Computed values

When BaSi₆N₈ (Imm2) is calculated with r²SCAN, Reuss's bound at 300 K, the Reuss bulk modulus KR at 300 K (r2SCAN) is 166.2 GPa. When Sc₃ZrB₈ (P6/mmm) is calculated with r²SCAN, Reuss's bound at 300 K, the Reuss bulk modulus KR at 300 K (r2SCAN) is 197.7 GPa. We ran r²SCAN, Reuss's bound at 300 K on β-Sr₂GeN₂ and found that its Reuss bulk modulus KR at 300 K (r2SCAN) is 62.6 GPa. When Ti₄GeSi₃ (P2₁/m) is calculated with r²SCAN, Reuss's bound at 300 K, the Reuss bulk modulus KR at 300 K (r2SCAN) is 143.3 GPa. When TiNiSb (F-43m) is calculated with r²SCAN, Reuss's bound at 300 K, the Reuss bulk modulus KR at 300 K (r2SCAN) is 123.5 GPa. When tetragonal iron hemiboride (I4/mcm) is calculated with r²SCAN, Reuss's bound at 300 K, the Reuss bulk modulus KR at 300 K (r2SCAN) is 227.3 GPa. As measured, it has a bulk modulus of 164 GPa. When Sc3SeS2 (P-3m1) is calculated with r²SCAN, Reuss's bound at 300 K, the Reuss bulk modulus KR at 300 K (r2SCAN) is 93.8 GPa. When SrPrCoO4 (I4mm) is calculated with r²SCAN, Reuss's bound at 300 K, the Reuss bulk modulus KR at 300 K (r2SCAN) is 157.8 GPa. When PuB₂C (R3̄m) is calculated with r²SCAN, Reuss's bound at 300 K, the Reuss bulk modulus KR at 300 K (r2SCAN) is 146.3 GPa. When Sr₂MnAs₂ (Ibam) is calculated with r²SCAN+rVV10, Reuss's bound at 300 K, the Reuss bulk modulus KR at 300 K (r2SCAN) is 47.6 GPa. When A15 Nb₃Ir is calculated with r²SCAN, Reuss's bound at 300 K, the Reuss bulk modulus KR at 300 K (r2SCAN) is 228.6 GPa. We ran r²SCAN, Reuss's bound at 300 K on GaSiO₃ (P3̄1m) and found that its Reuss bulk modulus KR at 300 K (r2SCAN) is 147.7 GPa.